Cs3KH4S2Se2 (space group #1); PBEsol; average electron effective mass: 0.37 m₀
Zr4Rh4SbAs3 (space group #215); r2SCAN; average electron effective mass: 0.35 m₀
LiVSe2 (space group #160); r2SCAN; average electron effective mass: 1.05 m₀
HfSnPtSe6 (space group #146); SOGGA; average electron effective mass: 1.13 m₀
Sc4In4Te3Se5 (space group Cm); r2SCAN; average electron effective mass: 0.67 m₀
Ba3Pb5O8 (space group #107); PBEsol+D3; average electron effective mass: 1.08 m₀
MnNiF6 (space group #148); r2SCAN+rVV10; average electron effective mass: 4.24 m₀
W2S3Te (space group P2/m), sheet, 3 layers; HISS; average electron effective mass: 0.52 m₀
Ti2FePtSb2 (space group #122); PBEsol (remark: doubtful); average electron effective mass: 0.65 m₀
Ti2N2O (space group Cmc21); LDA; average electron effective mass: 0.92 m₀
SnO2 (space group P-3m1), sheet, 2 layers; LDA; average electron effective mass: 0.30 m₀
MgZnGaPN4 (space group #7); r2SCAN; average electron effective mass: 0.32 m₀
ordered Rb0.8K0.2F (space group #87); SCAN+rVV10; average electron effective mass: 0.49 m₀
Tl2AlGaSe4 (space group #121); HSE06; average electron effective mass: 0.30 m₀
Cs2PdS2 (space group Immm); LDA (remark: doubtful); average electron effective mass: 1.09 m₀
Rb2AgRhCl6 (space group #225); PBEsol; average electron effective mass: 0.41 m₀
Al4NPAs2 (space group I-42m); HSE06; average electron effective mass: 0.23 m₀
scandium oxide bromide (ScOBr) (space group #59), 2D sheet, 1 layer thick; rVV10; average electron effective mass: 1.14 m₀
In2Sb4Te9 (space group #8), 2D sheet, 2-layer stack; vdW-DF (remark: doubtful); average electron effective mass: 0.36 m₀
HfSeH2 (space group #166), 2D sheet, 3-layer stack; r2SCAN+D3(BJ); average electron effective mass: 0.65 m₀
ScTaO4 (space group P21); PBEsol; average electron effective mass: 1.94 m₀
AsSeCl (space group #12), 2D sheet, 2-layer stack; r2SCAN; average electron effective mass: 0.52 m₀
Y2CI2 (space group #164), 2D sheet, 1 layer thick; optB88-vdW; average electron effective mass: 0.32 m₀
Rb2CuAuI2Br4 (space group #69); PBEsol; average electron effective mass: 0.26 m₀
MgAlGaS2Se2 (space group #1); mBJ; average electron effective mass: 0.35 m₀
Mg4SiGe3P2As6 (space group P1); PBEsol; average electron effective mass: 0.14 m₀
Ag3Al2GaS6 (space group #157); r2SCAN (remark: doubtful); average electron effective mass: 0.42 m₀
Zr3MoN6 (space group #36); PBEsol; average electron effective mass: 0.90 m₀
CuAgC8N6 (space group #8); r2SCAN+D3(BJ) (remark: doubtful: it relaxed to a cell whose proportions differ from the given one's by over 8%); average electron effective mass: 3.97 m₀
CrClBr2 (space group #12); r2SCAN+rVV10 (remark: doubtful); average electron effective mass: 1.79 m₀
BiSbTe3 (space group #31); LDA (remark: doubtful); average electron effective mass: 0.21 m₀
W3Mo2S7Se3 (space group #8), 2D sheet, 2-layer stack; LDA; average electron effective mass: 0.42 m₀